compound & symmetry & system & method & remark & result & expt. \\
\hline
GaIn$_4$BP$_6$ & Cm & - & HSE06 & - & mean distance from In to its 4 nearest neighbours 2.521 Å & - \\
TaWC & P-3m1 & neutral v$_{C}$ (next to 6 W), 48 atoms per supercell & r²SCAN & - & density of states within about 0.4 eV of the Fermi level 0.334 states/eV per atom & - \\
Hf$_2$ZrSn$_2$S$_{10}$ & Cm & 2D form, layer number N = 1 & r²SCAN+D3(BJ) & - & electron effective mass 0.62 m_e & - \\
Sc$_3$Si$_5$ & P1 & neutral v$_{Si}$ (8-fold site), Si-rich environment, 32 atoms per supercell & SCAN+rVV10 & doubtful: it includes the strain energy of another functional's geometry & formation energy 0.88 eV & - \\
Ni2GeO4 & Fd-3m & - & r²SCAN+rVV10 & - & largest spin moment on one atom 1.675 μB & ordered moment 2.2 μB (spinel, for Ni, neutron diffraction) \\
Pt$_2$STe$_3$ & C2/m & 2D form, 2-layer slab & r²SCAN+D3(BJ) & - & electron affinity 4.65 eV & - \\
LiOsCl$_6$ & C2/m & neutral Cl$_{Li}$, 32 atoms per supercell & r²SCAN & - & net spin moment of the cell 0.000 μB; largest spin moment on one atom 1.710 μB & - \\
CaCuAsF & P4/nmm & - & PBEsol & - & density of states within about 0.4 eV of the Fermi level 0.386 states/eV per atom & - \\
BaCuAs(001) surface & P2$_1$3 & 6.6 Å slab & mTASK & - & ionization potential 2.10 eV & - \\
LaAu$_3$Al$_3$ & Pmmn & - & HSE12 & - & density of states within about 0.4 eV of the Fermi level 0.324 states/eV per atom & - \\
HfNiP & P6$_3$/mmc & - & r²SCAN & - & density of states within about 0.2 eV of the Fermi level 0.466 states/eV per atom & - \\
NbV$_3$B$_4$ & Cm & - & r²SCAN & - & formation energy -0.85 eV/atom & - \\
LaPd2Ga & P63/mmc & (11-20) surface, 11.0 Å film & r²SCAN+SOC & - & work function 3.52 eV & - \\
Nb$_5$Ni & - & (010) slab, thickness ≈ 13 Å, indexed as {110} in the underlying cubic cell, Ti substituted for the outermost Nb & r²SCAN & - & density of states within about 0.2 eV of the Fermi level 1.391 states/eV per atom & - \\
AuCuSi$_2$ & P2/m & neutral Si$_{Cu}$, 32 atoms per supercell & PBEsol & doubtful: the result may have an error that comes from the set-up or the analysis & mean outward shift of the defect site's first shell of neighbours 0.010 Å & - \\
TaWSi$_4$ & C2/m & neutral v$_{Si}$ (next to 5 Si, 2 Ta and 3 W), 36 atoms per supercell & HSE06 & - & density of states within about 0.4 eV of the Fermi level 0.258 states/eV per atom & - \\